{"formula": "Ga2Al4AsSb5", "sg": "Pmm2", "case": "neutral Al vacancy (site 2 of 3), 24-atom cell, from the pure elements", "xc": "PET-OMAD-S+D3(BJ) (machine-learned potential)", "defect formation energy [eV]": 2.11}
{"formula": "Ta1 V1 W4", "sg": "P4/mmm, tetragonal", "case": "neutral tungsten monovacancy (v(W)) (next to 4 Ta, 1 V and 9 W), vs. pure elements, 24 atoms/cell", "xc": "HSE06", "remark": "doubtful: it includes the strain energy of another functional's geometry", "defect formation energy [eV]": 4.25}
{"formula": "ordered GaAs0.375Sb0.625", "sg": "Pm, monoclinic", "case": "neutral antimony monovacancy (VSb) (site 1 of 5), vs. pure elements, 32 atoms/cell", "xc": "MACE-MPA-0 (machine-learned potential)", "remark": "doubtful: a label or description may not fit the structure that was computed", "defect formation energy [eV]": 1.80}
{"formula": "Ga2 In1 P2 Sb1", "sg": "Cm, monoclinic", "case": "neutral phosphorus-on-indium antisite (PIn), vs. pure elements, 36 atoms/cell", "xc": "vdW-DF-cx", "remark": "doubtful: it includes the strain energy of another functional's geometry", "defect formation energy [eV]": 1.99}
{"formula": "ordered GaP0.25As0.75", "sg": "Pm, monoclinic", "case": "neutral phosphorus monovacancy (VP) (site 1 of 2), vs. pure elements, 32 atoms/cell", "xc": "LDA", "remark": "doubtful: it includes the strain energy of another functional's geometry", "defect formation energy [eV]": 3.13}
{"formula": "Mo3 Ta5", "sg": "Pmm2, orthorhombic", "case": "neutral molybdenum monovacancy (VMo) (next to 4 Mo and 4 Ta), 32-atom cell, Mo-rich growth conditions", "xc": "HSE06", "remark": "doubtful: it includes the strain energy of another functional's geometry", "defect formation energy [eV]": 4.07}
{"formula": "As2 Ga2 In5 Sb5", "sg": "R3m, rhombohedral", "case": "neutral antimony monovacancy (VSb) (site 2 of 5), vs. pure elements, 42 atoms/cell", "xc": "HSE06", "remark": "doubtful: it includes the strain energy of another functional's geometry", "defect formation energy [eV]": 3.24}
{"formula": "ordered Ba0.5Ca0.5Pd5", "sg": "Pmmm, orthorhombic", "case": "neutral palladium monovacancy (VPd) (site 4 of 5), vs. pure elements, 24 atoms/cell", "xc": "MACE-MPA-0 (machine-learned potential)", "defect formation energy [eV]": 0.72}
{"formula": "Ca2 Cr1 O6 Ta1", "sg": "C2/m, monoclinic", "case": "neutral chromium monovacancy (VCr), vs. pure elements, 40 atoms/cell", "xc": "WC", "remark": "not the ground state; doubtful: it includes the strain energy of another functional's geometry", "defect formation energy [eV]": 6.62}
{"formula": "B2 S5 Sr2", "sg": "P1, triclinic", "case": "neutral boron-on-sulfur antisite (BS) (site 3 of 5), vs. pure elements, 36 atoms/cell", "xc": "r2SCAN+D3(BJ)", "defect formation energy [eV]": 5.75}
{"formula": "Ga2 Pd1 Y1", "sg": "Cmcm, orthorhombic", "case": "neutral palladium monovacancy (VPd), vs. pure elements, 32 atoms/cell", "xc": "r2SCAN", "defect formation energy [eV]": 2.53}
{"formula": "Cu1 Ga1 La1 Mg1", "sg": "F-43m, cubic", "case": "neutral gallium-on-magnesium antisite (GaMg), vs. pure elements, 32 atoms/cell", "xc": "PET-OMAD-S (machine-learned potential)", "defect formation energy [eV]": -0.05}
{"formula": "As1 Cr3", "sg": "Pm-3n, cubic", "case": "neutral interstitial hydrogen (H(i)), vs. pure elements, 32 atoms/cell", "xc": "HSE06", "remark": "doubtful: it includes the strain energy of another functional's geometry", "defect formation energy [eV]": 0.87}
{"formula": "Cu1 In2 Ni1 Pd1", "sg": "P3m1, trigonal", "case": "neutral palladium self-interstitial (Pd(i)), vs. pure elements, 30 atoms/cell", "xc": "HSE06", "remark": "doubtful: it includes the strain energy of another functional's geometry", "defect formation energy [eV]": -1.98}
{"formula": "Ge2BiSbSe5", "sg": "Cm", "case": "neutral Bi-on-Ge antisite (site 1 of 2), 36-atom cell, from the pure elements", "xc": "PBEsol", "defect formation energy [eV]": 0.02}
{"formula": "Al1 C2 Ge1 Ti4", "sg": "P-6m2, hexagonal", "case": "neutral aluminum-on-titanium antisite (AlTi) (site 1 of 2), vs. pure elements, 32 atoms/cell", "xc": "PBEsol", "defect formation energy [eV]": 1.81}
{"formula": "Pb5 Sn3 Te8", "sg": "Cmmm, orthorhombic", "case": "neutral lead monovacancy (VPb) (site 1 of 3), vs. pure elements, 32 atoms/cell", "xc": "r2SCAN", "defect formation energy [eV]": 1.89}
{"formula": "Pb4 Se2 Sn3 Te5", "sg": "Cm, monoclinic", "case": "neutral tin monovacancy (VSn) (site 3 of 3), vs. pure elements, 42 atoms/cell", "xc": "optB88-vdW", "remark": "doubtful: it includes the strain energy of another functional's geometry", "defect formation energy [eV]": 1.15}
{"formula": "Hf2 S8 Ta1 Zr1", "sg": "P2/m, monoclinic", "case": "neutral sulfur monovacancy (VS) (site 3 of 4), vs. pure elements, 24 atoms/cell", "xc": "MACE-MPA-0 (machine-learned potential)", "remark": "doubtful: it includes the strain energy of another functional's geometry", "defect formation energy [eV]": 3.46}
{"formula": "Au1 Cu1 Si2", "sg": "P2/m, monoclinic", "case": "neutral gold-on-silicon antisite (AuSi), vs. pure elements, 32 atoms/cell", "xc": "r2SCAN", "defect formation energy [eV]": 0.68}
{"formula": "Ge6 Hf2 Ta1", "sg": "C222, orthorhombic", "case": "neutral hafnium monovacancy (VHf), vs. pure elements, 36 atoms/cell", "xc": "PBEsol", "defect formation energy [eV]": 3.63}
{"formula": "Cl6 Ir1 Li1 Na2", "sg": "R3, rhombohedral", "case": "neutral sodium self-interstitial (Na(i)), vs. pure elements, 40 atoms/cell", "xc": "PET-OMat-S (machine-learned potential)", "defect formation energy [eV]": -1.54}
{"formula": "BaHfAs2", "sg": "P63/mmc", "case": "neutral Ba vacancy, 32-atom cell, from the pure elements", "xc": "BEEF-vdW", "remark": "doubtful: it includes the strain energy of another functional's geometry", "defect formation energy [eV]": 3.13}
{"formula": "V3Mo5N8", "sg": "P2/m", "case": "neutral N vacancy (site 3 of 4), 32-atom cell, from the pure elements", "xc": "HSE06", "remark": "doubtful: it includes the strain energy of another functional's geometry", "defect formation energy [eV]": 2.53}
{"formula": "Hf5 In3", "sg": "Cmmm, orthorhombic", "case": "neutral indium monovacancy (VIn) (next to 8 Hf and 4 In), 32-atom cell, In-rich growth conditions", "xc": "r2SCAN", "defect formation energy [eV]": 2.13}
{"formula": "Pd4 Sr2 Zn5", "sg": "Fmmm, orthorhombic", "case": "neutral palladium monovacancy (VPd), vs. pure elements, 33 atoms/cell", "xc": "HSE06", "remark": "doubtful: it includes the strain energy of another functional's geometry", "defect formation energy [eV]": 1.87}
{"formula": "As3 Ga2 In1", "sg": "P-4m2, tetragonal", "case": "neutral gallium-on-arsenic antisite (GaAs) (site 2 of 3), vs. pure elements, 24 atoms/cell", "xc": "PET-OMat-S (machine-learned potential)", "defect formation energy [eV]": 1.58}
{"formula": "ordered Hf0.5Zr0.25Ti0.25Si2", "sg": "C222, orthorhombic", "case": "neutral silicon monovacancy (VSi) (next to 2 Hf, 9 Si, 1 Ti and 2 Zr), vs. pure elements, 24 atoms/cell", "xc": "PET-OMat-S (machine-learned potential)", "defect formation energy [eV]": 1.90}
{"formula": "Ba4 Ge1 P1", "sg": "Fddd, orthorhombic", "case": "neutral phosphorus monovacancy (VP), vs. pure elements, 24 atoms/cell", "xc": "PBEsol", "defect formation energy [eV]": 3.06}
{"formula": "Ga8 Pt1 Y2", "sg": "P4/mmm, tetragonal", "case": "neutral gallium monovacancy (VGa) (site 3 of 3), vs. pure elements, 33 atoms/cell", "xc": "r2SCAN", "remark": "doubtful", "defect formation energy [eV]": 0.59}
{"formula": "In3GaAl3N7", "sg": "R3m", "case": "neutral In vacancy (site 3 of 3), 42-atom cell, from the pure elements", "xc": "PET-OMat-S (machine-learned potential)", "defect formation energy [eV]": 5.50}
{"formula": "In7 Mg1 Sr2", "sg": "P-4m2, tetragonal", "case": "neutral interstitial carbon (C(i)), vs. pure elements, 30 atoms/cell", "xc": "PBEsol", "defect formation energy [eV]": 3.25}